SCAN predicts that tellurium-site chlorine (next to 2 Bi and 1 Sb) in a sheet of BiSbTe₃ (1 in 12) (remark: doubtful) has a work function of 4.66 eV. revPBE gives the (100) surface of RhIrO4 in Cmmm (12.8 Å film) a work function of 6.19 eV. optB86b-vdW predicts that a (100) slab of AsB₃Sb₂ in Imm2, orthorhombic (5.4 Å film) has a work function of 5.35 eV. r2SCAN predicts that a (100) slab of CMoW in I-4m2, tetragonal (4.3 Å film) has a work function of 4.15 eV. PBEsol predicts that a (110) slab of half-Heusler AgMgSb (4.6 Å film) has a work function of 3.95 eV. LDA gives a (0001) slab of MgNi₄S₆ in R-3, rhombohedral (16.0 Å film) a work function of 5.16 eV. PBE+D3(BJ) gives a 2D sheet of S₃SeSn₄Te₄ (remark: doubtful) a work function of 5.08 eV. PW91 predicts that a (110) slab of HfSi₂Ti in P2₁/m, monoclinic (6.0 Å film) has a work function of 3.09 eV.